the reaction MoF2* → MoF* + F* on Mo(110) precovered with 8.0 N per nm², 1.12 nm² cell / optB88-vdW//rev-vdW-DF2 (remark: the same calculation in rev-vdW-DF2 missed its lab check on clean surfaces' barriers; the surface itself rearranges; only an estimate, as no saddle converged) / forward barrier E$_{a}$,fwd, referenced to the adsorbed reactant 0.27 eV / E$_{a}$,rev (from separately adsorbed products) 0.00 eV / ΔE$_{TS}$ relative to the clean surface (gas-phase reference for both) -0.66 eV
the reaction CH3CO* → CH2CO* + H* on Ru(10-15) / rev-vdW-DF2 (remark: this method missed its lab check) / forward barrier E$_{a}$,fwd, referenced to the adsorbed reactant 0.39 eV
surface step SiF$_{4}$(ads) → SiF$_{3}$(ads) + F(ads) on CsCl-structured RuSi(110) with mixed Ru/Si termination / optB88-vdW//rev-vdW-DF2 (remark: the same calculation in rev-vdW-DF2 missed its lab check; DFT didn't follow the whole path) / forward barrier E$_{a}$,fwd, referenced to the adsorbed reactant 0.89 eV / E$_{TS}$ − E(gas-phase reactant) 0.61 eV
CHNH* → CH* + NH* on Si-terminated tetragonal WSi$_{2}$(112) / r2SCAN+rVV10//rev-vdW-DF2 (remark: the same calculation in rev-vdW-DF2 missed its lab check; the surface itself rearranges) / forward barrier E$_{a}$,fwd, referenced to the adsorbed reactant 0.83 eV
formation of cyclo[CH(Si)CHCHCHCH]* and H* from cyclo[CH(SiH)CHCHCHCH]* on the Sc/Si-terminated ScSi(010) slab (bulk axes c < a < b) / optB88-vdW//rev-vdW-DF2 (remark: the same calculation in rev-vdW-DF2 missed its lab check; the program warned about an electronic state) / forward barrier E$_{a}$,fwd, referenced to the adsorbed reactant 0.48 eV
surface decomposition of PH$_{2}$* to PH* + H* on the Al termination of RuAl(100) / RPBE//rev-vdW-DF2 (remark: the saddle has no imaginary mode on a rigid slab) / forward barrier E$_{a}$,fwd, referenced to the adsorbed reactant 0.61 eV
the reaction Mo(NH2)I* → Mo(HI)(NH)* on Mo/N-terminated β-Mo2N(001) / RPBE//rev-vdW-DF2 (remark: the program warned about an electronic state; a lower path, on which other bonds change too, may exist; the barrier may be too low, as DFT didn't follow the whole path) / forward barrier E$_{a}$,fwd, referenced to the adsorbed reactant 3.22 eV
the reaction Ta(HI)NI2* → TaNI2* + HI* on N-terminated ε-TaN(10-11) / optB88-vdW//rev-vdW-DF2 (remark: the same calculation in rev-vdW-DF2 missed its lab check; the saddle is mainly another motion than the bond's breaking; further bonds break past the saddle) / forward barrier E$_{a}$,fwd, referenced to the adsorbed reactant 0.33 eV
CH$_{3}$NH(ads) → CH$_{2}$NH(ads) + H(ads) on RhAl(110) with mixed Al/Rh termination / rev-vdW-DF2 (remark: this method missed its lab check) / forward barrier E$_{a}$,fwd, referenced to the adsorbed reactant 0.77 eV
elementary step *Al(CH$_{3}$CH(CH$_{2}$)CH$_{3}$)2I → *Al(CH$_{3}$CH(CH$_{2}$)CH$_{3}$)2 + *I over the Al-terminated Al$_{3}$Ta (110) facet / rev-vdW-DF2 (remark: this method missed its lab check; a lower path, on which other bonds change too, may exist) / forward barrier E$_{a}$,fwd, referenced to the adsorbed reactant 0.59 eV / E$_{TS}$ − E(gas-phase reactant) -1.11 eV
reaction TiH(N(CH3)2)2Cl* → Ti(N(CH3)2)2Cl* + H* on Al-terminated Al3Ti(110) / RPBE//rev-vdW-DF2 / forward barrier E$_{a}$,fwd, referenced to the adsorbed reactant 0.72 eV
CH$_{3}$CH(ads) → CH$_{3}$(ads) + CH(ads) on Al-terminated theta-CuAl$_{2}$(001) / rev-vdW-DF2 (remark: this method missed its lab check) / forward barrier E$_{a}$,fwd, referenced to the adsorbed reactant 1.62 eV